First-principles data

Sr2In6Si (space group P-3m1) | HSE06 hybrid DFT | calculated band gap: 0.0 eV
triclinic NiTa$_{2}$Cl$_{12}$ (space group P-1), -3.6% uniaxial strain along [100] | rVV10 | calculated band gap: 1.3 eV
tetragonal SiSSe (space group I-4m2) | HSE06+D3 | calculated band gap: 2.1 eV
orthorhombic MoIr$_{5}$ (space group Cmmm) | DFT-LDA | calculated band gap: 0.0 eV
monoclinic NbW$_{2}$AgAl$_{5}$ (space group C2), +0.5% biaxial strain in the (100) plane | r2SCAN meta-GGA | calculated band gap: 0.0 eV
tetragonal NbRu$_{2}$Ni (space group P4/mmm), -3.6% biaxial strain in the (100) plane, other dimensions held | DFT (PBEsol) | calculated band gap: 0.0 eV
rhombohedral La$_{2}$GeI$_{2}$ (space group R-3m), at 6 GPa | r2SCAN+rVV10 | calculated band gap: 0.2 eV
orthorhombic W$_{3}$MoSe$_{6}$Te$_{2}$ (space group Pmm2), +6.75% shear strain between [010] and [001] | r2SCAN+rVV10 | calculated band gap: 0.9 eV
orthorhombic Zr$_{2}$MnCu (space group Immm), +3% biaxial strain in the (001) plane | optB88-vdW | calculated band gap: 0.0 eV
cubic calcium metasilicate perovskite (space group Pm-3m), -0.75% biaxial strain in the (001) plane | r2SCANh | calculated band gap: 6.0 eV
tetragonal MgSc$_{2}$TiO (space group P4/mmm) | HSE06 hybrid DFT | calculated band gap: 0.0 eV
tetragonal Mg$_{2}$CdZnTe$_{4}$ (space group I-42m), +2% biaxial strain in the (001) plane | HSE06 hybrid DFT | calculated band gap: 2.3 eV
tetragonal CuMoFe$_{2}$Pt$_{4}$ (space group P4/mmm) | TM | calculated band gap: 0.0 eV
cubic BaPbScTiO$_{6}$ (space group F-43m) | DFT (PBEsol) | calculated band gap: 0.0 eV
hexagonal Zr$_{3}$Ti$_{3}$Sn$_{2}$Ge (space group P-62m) | HSE06 hybrid DFT | calculated band gap: 0.0 eV
hexagonal WV$_{2}$S$_{4}$Se$_{2}$ (space group P-6m2), on the lattice of WTa2S4Se2 | HSE06+D3(BJ) | calculated band gap: 0.0 eV
tetragonal SrPO$_{3}$ (space group I4/mmm) | revM06 | calculated band gap: 4.0 eV
Al3AuO6 (space group P-1), at 2 GPa | SCAN0 | calculated band gap: 4.6 eV
tetragonal Sc$_{5}$RuAg$_{4}$ (space group P4/mmm) | SCAN | calculated band gap: 0.0 eV
CuAu-ordered copper indium sulfide, -0.5% uniaxial strain along [110] | r2SCAN meta-GGA | calculated band gap: 0.3 eV; vs experiment: unstrained CuInS2 (I-42d): band gap 1.53 eV (bulk)
triclinic C$_{3}$S$_{8}$ (space group P-1), at 4.5 GPa | rVV10 | calculated band gap: 0.9 eV
trigonal Sr$_{3}$Ag$_{2}$Zn$_{2}$P$_{4}$ (space group P-3m1) | DFT-LDA | calculated band gap: 0.0 eV
tetragonal BeHgSiSe$_{4}$ (space group I-4) | HSE06 hybrid DFT | calculated band gap: 2.2 eV
rhombohedral In$_{4}$Ga$_{3}$P$_{5}$As$_{2}$ (space group R3m) | optPBE-vdW | calculated band gap: 0.0 eV
rhombohedral ScCr$_{2}$AlO$_{6}$ (space group R3) | HSE06 hybrid DFT | calculated band gap: 4.5 eV
tetragonal Hf$_{3}$Mn$_{2}$Ag (space group P4/mmm), at 5 GPa | HSEsol | calculated band gap: 0.0 eV
ordered Sn0.5Ge0.5Se0.25S0.25Te0.5 (space group Pm), at 1 GPa | PBE0 (remark: doubtful: the k-points may have missed a band edge, or a crossing of bands) | calculated band gap: 1.1 eV
rhombohedral Pd$_{2}$NiGe$_{4}$ (space group R-3m) | HSEsol | calculated band gap: 0.0 eV
Lu2NbVO8 (space group C2), at 1.5 GPa | HSE06 hybrid DFT | calculated band gap: 4.2 eV
monoclinic ordered Ag$_{4}$Al$_{1.5}$Ga$_{1.5}$ (space group Pm), Pm order with 42% unlike pairs | BLYP | calculated band gap: 0.0 eV
monoclinic Ag$_{3}$SbTe$_{4}$ (space group C2/m) | HSE06 hybrid DFT | calculated band gap: 0.0 eV
monoclinic Sc$_{6}$Zr$_{3}$SO$_{2}$ (space group C2/m) | HSE06 hybrid DFT | calculated band gap: 0.0 eV